[HSE06] oxygen vacancy in amorphous In–Ga–Sn–O (In:Ga:Sn = 1:1:1), average over sites (remark: a learned potential made the glass; not checked against measurements; the RPA puts such levels lower in energy; some of its traps are shallow in r2SCAN, and may ionise in a larger cell): charge-state transition level (+2/0) under the CBM = -0.38 eV, thermodynamic transition level ε(+2/0) measured downwards from the CBM, after any downhill hop in each charge state = -0.40 eV, trap depth of ε(+2/0) below the CBM, no hop between the two charge states = -0.22 eV
[ωB97M-V/SMD//B3LYP-D4] second intermediate in the aqueous oxidation of the Ge-Si bond of Ge(SiH3)2(OH)-SiH3 (a cluster model of SiGe) by H2O2 with F⁻, 3 further explicit waters, etchant at 1 mol/L, its parts already together, multistep oxidation; at this point: with the bond broken and nothing in its place: Wiberg index of the scissile Ge–Si bond to the leaving group = 0.25, central Ge atomic charge (IAO) = -0.03 e, IAO partial charge of the leaving silicon atom = 1.00 e
[r2SCAN] SrO (Fm-3m), cleavage on the (100) plane, cut between atomic planes 2.58 Å apart, with Sr and O outermost on both sides: traction at a rigid opening displacement of 0.15 Å = 6.09 GPa, traction at a rigid opening displacement of 0.3 Å = 8.77 GPa, traction at a rigid opening displacement of 0.45 Å = 9.44 GPa, traction at a rigid opening displacement of 0.6 Å = 9.16 GPa, traction at a rigid opening displacement of 0.8 Å = 8.04 GPa, traction at a rigid opening displacement of 1.05 Å = 6.28 GPa
[DD-PBE0 on HSE06 geometries] ZrHfO4 (Pc), yttrium–yttrium defect pair (YZr–YHf), polar orthorhombic, layer-by-layer Hf/Zr ordering on (001), defect charge -1, total spin 1/2, defect point group ≈ C1 (remark: this charge is never the stable one): spin population summed over all Hf atoms = -0.03 electrons, spin population summed over all O atoms = 1.04 electrons, spin population summed over all Y atoms = 0.00 electrons, spin population summed over all Zr atoms = -0.01 electrons
[r2SCAN+rVV10] amorphous Si3N4 slab bearing 4.3 NH2 and 4.3 NH per square nanometer of surface, etch step (*N)2(*NH)Si(OH) + H2O(g) → (*N)2Si(OH)2···*NH2 (H2O adding across the Si-N back bond (to *NH)), at the Si initially bonded to O (1.64 Å) and three N (1.71, 1.79 and 1.86 Å), 1.16 nm² cell (remark: one patch of a glass that a learned potential made; one site of one small amorphous model; the surface is metastable, as it has a lower form): vacuum-referenced highest occupied eigenvalue of the slab prior to the step = -4.71 eV, E_LUMO − E_vac of the slab before reaction = -0.88 eV
[RPBE//rev-vdW-DF2] reaction HfH(cyclo[CCHCHCHCH])CpCl* → HfHCpCl* + cyclo[CCHCHCHCH]* on Hf/N-terminated HfN(100): barrier height from the adsorbed reactant to the transition state = 1.55 eV
[r2SCAN+rVV10] Ru(0001), with a quarter layer of O in hcp hollows (2×2), F atom (bonded to C, and to Ru of the surface) of intact adsorbed CH3F, coverage 0.99 per nm²: interatomic distance between bonded F and C atoms = 1.42 Å, F(adsorbate)-Ru(surface) bond distance = 2.33 Å, height above the topmost non-hydrogen atom of the adsorbate-free surface = 1.1 Å
[r2SCAN with HSE06 band edges] monoclinic WO3 (P21/c), gold replacing tungsten (AuW) (remark: a further charge may be stable): highest stable charge q = 0.00 e, lower end of the stable charge-state range = -3 e
[HISS] β-Ga2O3 (C2/m), vacancy–calcium defect pair (VGa–CaGa), Ga sites: CN = 4 to O, d_avg = 1.84 Å, and CN = 6 to O, d_avg = 2.00 Å, M = 0 μB (q = -2), 1 μB (q = -3), metastable at q = -2 (remark: one charge is never the lowest (negative U); may be a broken-symmetry spin state; the pair isn't bound at some charges; an unsure charge correction; the host also self-traps holes; such barriers missed their lab check, and real ones can be far lower): non-radiative hole-capture barrier by Marcus theory, starting from charge state -3 = 0.11 eV
[HSE06] monoclinic HfO2 (P21/c), tungsten–aluminum defect pair (WHf–AlHf), charge -2, spin 3/2, about C1 symmetry, nucleus: W with 6 O at 2.02 to 2.23 Å, part of the defect and with the most spin (remark: transition-metal guests' couplings missed their lab check; much of the isotropic part may be the PAW potential's error; the PAW potential made test molecules' isotropic parts too large; the orbital term is left out, and may be large; the isotropic part lacks core polarization; in a test radical the isotropic part was over 25% off the all-electron value): ¹⁸³W Fermi contact coupling a_iso = -167 MHz
[r2SCAN on HSE06 geometries] monoclinic ZrO2, magnesium–carbon defect pair (MgZr–CO), charge -1, spin 1/2, on the O site with 3 Zr at a mean 2.09 Å, about C1 symmetry, nucleus: Mg with 6 O at 2.03 to 2.43 Å and 1 C at 2.50 Å, part of the defect, 2.5 Å from the atom with the most spin (remark: this charge is never the stable one; the isotropic part lacks core polarization): A_iso(²⁵Mg) = 0.55 MHz, b(²⁵Mg) = (A∥ − a)/2 = -0.12 MHz
[HSE06] zircon-type HfSiO4, hydrogen–aluminum defect pair (H_i–Al_Si), charge -1, spin 1/2, about C1 symmetry, nucleus: O with 1 Si at 1.64 Å and 2 Hf at 2.15 to 2.19 Å, 2.1 Å from the atom with the most spin (remark: this charge is never the stable one): smallest-magnitude principal value of the ¹⁷O hyperfine tensor = -27.0 MHz, ¹⁷O principal hyperfine coupling constant (middle by magnitude) = -27.1 MHz, ¹⁷O principal hyperfine coupling constant (largest in magnitude) = -54.3 MHz, core spin-polarisation contribution to A_iso(¹⁷O) = 6.67 MHz